Calculated properties

Mo1 O12 W3 [Cm]
functional: PET-OMAD-S (machine-learned potential)
lowest optical phonon at the zone centre (negative if imaginary): -54.71 cm⁻¹